At the GGA-PBEsol level, Cd2YBiO4Br2 (Pm) shows an elastic Debye temperature θD of 191.8 K. According to GGA-PBE, a film, in (001) orientation, of BaAgO2 (thickness ≈ 9 Å, indices referred to the ordered cell, Mg substituted for the outermost Ba) has a valence band maximum below the vacuum level of 5.09 eV. At the PBE+D3(BJ) level, a sheet of 3R-MoS2 (R3m) (2 layers) shows a theoretical band gap Eg of 1.21 eV. According to GGA-PBEsol, NiIr (P4/mmm) (remark: doubtful: the cell and its end members may not have kept one structure) has a mixing enthalpy (reference states: Ir and Ni, both in space group Fm-3m) of 43.45 meV/atom. At the GGA-PBEsol level, the point defect Fe_Ni in Ni2TlS2 (I4/mmm) (1 out of 10) shows an energy of substitution of -0.25 eV. At the HSE06@PBE level, the (11-20) surface plane of ferroelectric lithium niobate (film thickness 10.4 Å) shows a valence band maximum below the vacuum level of 7.85 eV. At the LDA level, Mg2SnO2Se2 (Cm) shows an atomic volume of 20.4 Å³ per atom. At the LDA level, the (11-20) surface of Al2PAs (R3m) (9.9 Å film) (remark: doubtful: it includes the strain energy of another functional's geometry) shows a surface energy of 0.96 J m-2.